monoclinic HfO2 (P21/c), Ir on Hf's site, charge 0, spin 1/2, about C1 symmetry, nucleus: Ir with 6 O at 1.94 to 2.13 Å, part of the defect and with the most spin; DD-PBE0 on HSE06 geometries (remark: transition-metal guests' couplings missed their lab check; the orbital term is left out, and may be large; the isotropic part lacks core polarization); axial ¹⁹³Ir hyperfine coupling b (A∥ = a + 2b): -19.9 MHz
monoclinic gallia, substitutional Ir impurity at the Ga site, charge +2, spin 1, on the Ga site with 6 O at a mean 2.00 Å, about Cs symmetry, nucleus: Ir with 6 O at 1.91 to 2.01 Å, part of the defect and with the most spin; r²SCAN on HSE06 geometries (remark: transition-metal guests' couplings missed their lab check; the orbital term is left out, and may be large; the isotropic part lacks core polarization; in a test radical the isotropic part was over 25% off the all-electron value); axial ¹⁹³Ir hyperfine coupling b (A∥ = a + 2b): 9.07 MHz